Computed values

Compound & System & Theory & Remark & Result \\
\hline
gas-phase reaction MoCp2 + Si(NH2)(OSiH3)3 → MoH(NHSi(OSiH3)3)Cp2 & second reactant: a molecular model of an amino group on oxide; surface modeled: silicon oxynitride & ωB97M-V//ωB97X-D3(BJ) & not checked against measurements & ΔrH(298 K) -84.8 kJ/mol; ΔG of reaction at 100 °C and 1 bar 3.6 kJ/mol; ΔG of reaction at 200 °C and 1 bar 27.1 kJ/mol; ΔG of reaction at 300 °C and 1 bar 50.3 kJ/mol; ΔG of reaction at 400 °C and 1 bar 73.3 kJ/mol \\
gas-phase insertion Ti(CH3)2Cp2 + SiF2 → Ti(SiF2CH3)(CH3)Cp2 & - & ωB97M-V//ωB97X-D3(BJ) & this method missed its lab check on transition metals' reaction enthalpies & ΔrH(298 K) -213.5 kJ/mol; ΔG of reaction at 100 °C and 1 bar -144.8 kJ/mol; ΔG of reaction at 200 °C and 1 bar -126.2 kJ/mol; ΔG of reaction at 300 °C and 1 bar -107.8 kJ/mol; ΔG of reaction at 400 °C and 1 bar -89.5 kJ/mol \\
Co(CH2CHCH2)(CO)3 + SiHCl3 → Co(SiCl3)(CO)3 + CH3CHCH2 (silylation, gas phase) & - & CCSD(T)//ωB97X-D3(BJ) & not checked against measurements; a large T1 diagnostic; an atom bridges the metal and another atom in the product & ΔrH(298 K) 35.9 kJ/mol \\